Y/H co-substituted polar orthorhombic Hf₀.₅Zr₀.₅O₂, Y at 3.12% of the cation sublattice and H at 1.56% of the anion sublattice, stress-free, one quasi-random Zr16Hf15YO63H cell; r2SCAN+rVV10; average effective coordination number of O: 3.4; mean interatomic distance from O to its bonded neighbors: 2.139 angstrom; average effective coordination number of H: 3.0; mean interatomic distance from H to its bonded neighbors: 2.144 angstrom
otherwise clean Si(001)-2×1 with one P atom in the nearest like top site not bonded to the site, reaction SiH3* → SiH2* + H* (decomposition of an adsorbed fragment; the group's H moves to a surface Si atom that is three or more bonds from its site, and its Si atom bonds to a surface Si atom that is two bonds from its site) at the two atoms of one dimer (Si-SiH3 and Si-H), 2.36 nm² cell; r2SCAN+rVV10 (remark: not checked against measurements; a bare dimer is flat rather than buckled in some state); energy of reaction: -0.69 eV; reaction energy to the product at the most stable site found: -0.90 eV
cubic iridium (space group Fm-3m), Al diffusion via vacancies, on Ir's site, paired with a vacancy of Ir; optB86b-vdW on r2SCAN geometries (remark: not checked against measurements); activation energy for migration in three dimensions: 2.31 eV; energy of the highest solute–vacancy exchange transition state above the lowest-energy solute–vacancy pair: 0.66 eV; impurity–vacancy binding energy (positive if attractive): -0.04 eV
an adlayer of PhEt on Mo(110), 1.75 nm² cell, PhEt: ethylbenzene; optB88-vdW//rev-vdW-DF2 (remark: not checked against measurements; a forced packing, past saturation); average adsorption energy per adsorbate at a coverage of 2.9 nm⁻² (negative if bound): -1.80 eV
free-standing (-111) slab of monoclinic (P21/c) Hf₀.₅Zr₀.₅O₂ with 5 cation layers, Hf and Zr in alternate planes, with 4 × (O replaced by 2 F) on each face per 44 Å² cell; r2SCAN+rVV10 (remark: not checked against measurements); interlayer spacing between cation layers 1 and 2 (numbered from the surface with the higher vacuum level): 3.273 angstrom; interlayer spacing between cation layers 2 and 3 (numbered from the surface with the higher vacuum level): 3.150 angstrom; interlayer spacing between cation layers 3 and 4 (numbered from the surface with the higher vacuum level): 3.149 angstrom; interlayer spacing between cation layers 4 and 5 (numbered from the surface with the higher vacuum level): 3.319 angstrom
parallel ZrSe₂ homobilayer with the stacking sequence AbC BcA, sites lettered from the bottom, anions in capitals; r2SCAN+rVV10 (remark: not checked against measurements); relative energy with respect to AbC AbC stacking: 28.17 meV per unit cell
c-diindium trioxide, N_O defect, charge 0, spin 1/2, about C1 symmetry, nucleus: In with 5 O at 2.17 to 2.21 Å and 1 N at 2.19 Å, 2.19 Å from the atom with the most spin; PBEsol on HSE06 geometries; quadrupolar coupling constant CQ of ¹¹⁵In: 171 MHz; N↑ − N↓ in the atom's Voronoi cell: -0.003 electrons
GaN (wurtzite), Sc content 41.7% of cation sites, (0001) film at -1% biaxial strain, one quasi-random Ga28Sc20N48 cell; r²SCAN (remark: not checked against measurements); cell parameter a: 3.304 angstrom; c-axis lattice parameter: 5.264 angstrom
W self-diffusion along the Σ11 (113)[1-10] symmetric tilt grain boundary in bcc W; RPBE (remark: the same calculation in r2SCAN missed its lab check); V_W migration barrier along [1-10]: 1.71 eV; V_W migration barrier along [33-2]: 1.71 eV; activation energy for W self-interstitial migration along [1-10]: 0.94 eV; activation energy for W self-interstitial migration along [33-2]: 1.46 eV
B20 CoSi (space group P213), Si on Co's site; RPBE (remark: not checked against measurements); minimum principal component of the elastic dipole tensor (positive = expansive): 6.6 eV; median of the three elastic dipole tensor eigenvalues (positive when the crystal tends to expand): 6.6 eV; elastic dipole tensor, max. principal value (> 0 for expansion): 9.3 eV
the aqueous cleavage of the Si-O bond of Si((CH2)3NH2)(OH)2-OSiH3 (a cluster model of a low-k film or a silane's monolayer) by water, 3 further explicit waters, in pure water, an alternative to the lowest path found, associative path; PBE0-D3(BJ)/SMD//B3LYP-D4 (remark: this method missed its lab check); Gibbs free energy barrier at 25 °C (largest rise from the reactants or any preceding minimum): 70.2 kJ/mol
an adlayer of atomic Ta on Si-terminated TaSi2(10-12), 1.53 nm² cell; r2SCAN+rVV10//rev-vdW-DF2 (remark: not checked against measurements; at best metastable in rev-vdW-DF2; lies above a mixture of thinner and denser layers in rev-vdW-DF2; may be far too high, as forms that rebuild the surface were set aside); integral formation energy per adsorbate at 7.9 nm⁻², Ta(s) reference: 0.54 eV
amorphous InGaZnO4 of low density (4.75 g/cm³), Ga atom (neighbours O at 1.84, 1.87 and 1.87 Å; H at 1.62 Å; nearest metal Zn at 3.16 Å; 1.62 Å from the defect) at an O vacancy holding two H (charge 0; as two H on metals; the missing O was bonded to 2 In, 1 Ga and 1 Zn; nearest metals In at 2.0 Å, Ga at 2.3 Å, In at 2.5 Å, Zn at 2.5 Å and Zn at 3.4 Å); LAK ΔSCF on r2SCAN geometries (remark: not checked against measurements; a learned potential made the glass); Ga 2p XPS binding energy shift vs. the mean over Ga atoms in the defect-free film: 0.11 eV
AsH3 adsorbed on bare rutile SnO2(110), coverage 0.78 per nm², intact; r2SCAN+rVV10 (remark: at best metastable, as a reacted form is lower in r2SCAN+rVV10); energy cost of deforming the surface to its adsorbed geometry: 0.20 eV; distortion energy of the adsorbate, E_dist,ads: 0.17 eV; adsorbate-surface interaction energy E_int at the adsorbed geometry: -1.50 eV; Ec^nl contribution to E_ads: -0.23 eV; ΔZPE of adsorption: 0.08 eV; largest harmonic wavenumber of the adsorbed species: 2311 1/cm
perovskite (SrTiO₃)_4 containing 1 Sr-site La and 1 Ti-site Al, lowest arrangement found, (110) film at -2% biaxial strain, space group Pm, pseudocubic axes a ≤ b, single domain at 0 K and fixed strain; r2SCAN+rVV10 with PBEsol's Born charges and ε∞ (remark: this method missed its lab check; for one orientation of the dopants; the cell is polar, so this may be a frozen ferroelectric's response; its symmetry isn't settled; omits the quantum motion that keeps real SrTiO3 non-polar); large-signal out-of-plane permittivity over ±1 MV/cm: 67.5; electric-field-induced polarisation at 1 MV/cm along the stiffer of the two film-normal directions: 5.84 μC cm⁻²; stored energy density U (E = 1 MV/cm, out of plane, stiffer polarity): 2.84 J/cm³
gaseous MoCl5 in the saturated vapor over solid Mo2Cl10, molecular crystal, space group Pnma, 4 formula units per primitive cell; rev-vdW-DF2 (remark: this method missed its lab check on differences between like compounds; melting and decomposition are ignored; the crystal's vibrations may need more k-points; the crystal's electronic state is unsure; this functional's sublimation energies depend on the pseudopotentials); molar fraction at a saturation vapour pressure of 1 Torr: 1
adsorption system of WOCl₄ on hydroxylated ZrO₂(-111) (monoclinic phase), 4.5 bridging OH nm^-2, coverage 0.75 per nm², intact; RPBE-D3//r2SCAN+rVV10 (remark: not checked against measurements; a bond of the surface opens); E_ads (negative for stable adsorption): -1.76 eV
elemental silicon, Yᵢ defect, net spin 2 μB at charge +1 and 3 μB at charge 0; DD-r2SCAN (remark: the spin is unsure); mass-weighted atomic displacement between the relaxed +1 and 0 charge states: 0.80 amu^½ Å; maximum atomic displacement between charge states +1 and 0: 0.05 angstrom
Y substituting for Al at the (01-12) twin boundary in corundum Al2O3, most stable site, charge 0, one solute atom per 0.98 nm²; r²SCAN; minimum Y-O distance from the solute: 2.10 angstrom; minimum Y-Al distance from the solute: 2.83 angstrom; Bader charge on the Y solute atom: 2.19 e; yttrium solute atomic volume from Voronoi analysis: 9.9 Å³
baddeleyite-type hafnium(IV) oxide, Liᵢ–C_O complex, in its lowest form at each charge; HSE06 (remark: not checked against measurements); acceptor ionization energy (-/0): 2.82 eV; d(ET − EV)/dp, 0/-1 level: 11 meV/GPa; d[EC − ε(0/-1)]/dP: -11 meV/GPa
amorphous indium-gallium oxide (2:1 In:Ga), O atom (bonded to 3 In; to 3 In and 1 Ga without the defect; 3.97 Å from the defect) at interstitial H (charge -1; as H on metal; nearest metals In at 1.9 Å, Ga at 2.4 Å, In at 2.6 Å, Ga at 2.9 Å and In at 3.0 Å); r²SCAN (remark: not checked against measurements; a learned potential made the glass; usually not the lowest form at this charge; without the cell's charged background, about 0.2 eV higher per unit of positive charge; with the core hole its sign may differ); initial-state contribution to the O 1s binding energy shift from the average over O atoms in the defect-free film: -0.16 eV; initial-state O 1s core-level binding energy shift relative to the same atom in the defect-free structure: -0.26 eV
clean Si₀.₂₅Ge₀.₇₅(001)-(2×1) with ain-plane = a_Si (ε = −3.0%), reaction AsH3(g) → AsH2* + H* (dissociative adsorption) at the two atoms of one dimer (bare Si and bare Si), 2.36 nm² cell; transition-state theory on rev-vdW-DF2//r2SCAN+rVV10 (remark: r2SCAN+rVV10 missed its lab check on barriers; one random arrangement of the alloy); decadic logarithm of the rate per available site in 1/s, from the gas phase over the barrier, at 1 Torr and 300 °C: 3.4; decadic logarithm of the rate per available site in 1/s, from the gas phase over the barrier, at 1 Torr and 400 °C: 3.2; decadic logarithm of the rate per available site in 1/s, from the gas phase over the barrier, at 1 Torr and 500 °C: 3.1; common logarithm of the rate constant in s⁻¹ for the adsorbed reactant to cross the barrier at 300 °C: 8.2; common logarithm of the rate constant in s⁻¹ for the adsorbed reactant to cross the barrier at 400 °C: 8.8; common logarithm of the rate constant in s⁻¹ for the adsorbed reactant to cross the barrier at 500 °C: 9.3
O vacancy near the interface of Hf₀.₅Zr₀.₅O₂ on SiO₂ on Si(001), 0.1 Å into the amorphous Hf0.5Zr0.5O2 from interface 2, the first interface of SiO2 with Hf0.5Zr0.5O2, total charge +1, reaction: H in the O vacancy → the vacancy + H on a nearby anion; HISS + transition-state theory with a kT/h prefactor (remark: one path at one site in one model; not checked against measurements); log10 of the forward rate constant (s⁻¹) from the ZPE-corrected barrier at 125 °C: -12.3; log10 of the forward rate constant (s⁻¹) from the ZPE-corrected barrier at 400 °C: -1.8
reaction 3/2 Mo(s) + MoOCl4(g) → 2 MoCl2(s) + 1/2 MoO2(s); r2SCAN+rVV10//rev-vdW-DF2 (remark: this method missed its lab check, putting depositions too far uphill); electronic reaction energy ΔEr: -3.42 eV; Gibbs reaction energy at 200 °C, all gases at 1 bar each: -2.24 eV; Gibbs reaction energy at 300 °C, all gases at 1 bar each: -2.01 eV; Gibbs reaction energy at 400 °C, all gases at 1 bar each: -1.78 eV
orthorhombic Al₂Ca₃Si₂ (space group Immm), r2SCAN structure, axes a < b < c; PBEsol + Boltzmann transport with a constant relaxation time (remark: the same calculation in r2SCAN missed its lab check on Hall coefficients for a constant mean free path; a component's sign depends on the scattering that is assumed; so anisotropic that a polycrystal's value can lie far from the mean); low-field ordinary Hall constant at 295 K for a field applied along the a direction (positive if hole-like): 3.25 ×10⁻¹⁰ m³/C; ordinary RH (B ∥ b, B → 0, 295 K): -1.82 ×10⁻¹⁰ m³/C; normal Hall coefficient at 295 K in a weak magnetic field parallel to c (negative for n-type conduction): 4.85 ×10⁻¹⁰ m³/C; directional mean of the ordinary Hall coefficient for ωcτ ≪ 1 at 295 K (RH < 0 for electrons): 2.10 ×10⁻¹⁰ m³/C
hexagonal tantalum(III) nitride (space group P-6m2), N lattice sites left vacant at random, 11.8 per 100 lattice sites, or 24% of the N sites; PBEsol; density of states at the Fermi level: 0.29 states/(eV atom)
one ruthenium atom on an unsupported, defect-free monolayer of 1H-TaS₂, at the transition state for passing through; rev-vdW-DF2; energy cost of deforming the sheet: 4.96 eV
copper interstitial in amorphous MgAl₂O₄, Fermi level at mid-gap; PBEsol on r2SCAN geometries (remark: not checked against measurements; a learned potential made the glass); most stable charge state: 1 e
the reaction Co(iPr-amd)* + O* → Co(CH3CH(CH2)NC(CH3)NCH(CH3)CH3)* + OH* on Co(0001), iPr-amd: N,N'-diisopropylacetamidinate; RPBE//rev-vdW-DF2; activation energy Ea (reference: reactants adsorbed separately): 1.88 eV
gaseous SiClI, name: chloroiodosilylene; CCSD(T)//ωB97X-D3(BJ); vertical IP: 9.38 eV; adiabatic ionization energy (AIE): 9.09 eV
AlN(0001) with every outermost Al atom capped, 75% by NH₂ and 25% by NH₃, butanal adsorbed, 1.00 nm² cell, gas at 10 Pa; transition-state theory on rev-vdW-DF2//r2SCAN+rVV10 (remark: not checked against measurements; a lower, reacted state exists; the polar slab has an unscreened field); log₁₀ of the equilibrium fractional surface coverage of the undissociated molecule at 250 °C, reactions excluded: -8.9
cubic SiC (3C, F-43m) with 3.7% of the carbon atoms replaced by antimony (1.8×10²¹ cm⁻³), periodic array of neutral dopants, at the undoped r2SCAN lattice, no spin-orbit coupling; r²SCAN (remark: not checked against measurements; the valence band edge is ill-defined); computed mean energy of the Sb p level in the gap (above the valence band edge): 0.33 eV; computed bottom of the Sb p level in the gap (above the valence band edge): -0.11 eV; computed top of the Sb p level in the gap (above the valence band edge): 0.72 eV; in-gap Sb p-level filling: 100 %; share on Sb of the Sb p level in the gap: 33 %